formula  case  theory  remark  result
initially clean α-Al$_2$O$_3$(1$\bar{1}$02) surface after adsorption of 0.8 HBr molecules per nm²  1.22 nm² cell  r2SCAN+rVV10  -  mean Bader charge (added H bonded to 1 O) 0.61 e; mean H-O bond length (added H bonded to 1 O) 0.993 Å
4H-SiC(000-1), with one H on each top C atom, after adsorbing 2.0 H per nm²  0.98 nm² cell  r2SCAN+rVV10  a rebuilt layer, which a real surface needn't reach; on the hexagonally stacked one of this polytype's two terraces  mean Bader charge (added H bonded to 1 Si) -0.72 e; mean H-Si bond length (added H bonded to 1 Si) 1.498 Å
GaAs(110) (initially clean) + 8.9 HBr(ads) per nm²  1.35 nm² cell  r2SCAN+rVV10  a rebuilt layer, which a real surface needn't reach  mean Bader charge (added H bonded to 1 As) -0.16 e; mean H-As bond length (added H bonded to 1 As) 1.498 Å
AlN (0001) face bearing H$_2$O on one in four first-layer Al atoms and OH on all the others, once it has adsorbed 6.0 HF/nm²  1.00 nm² cell  r2SCAN+rVV10  a rebuilt layer, which a real surface needn't reach; the polar slab has an unscreened field; the starting surface has a lower form  mean Bader charge (added H bonded to 1 N) 0.39 e; mean H-N bond length (added H bonded to 1 N) 1.021 Å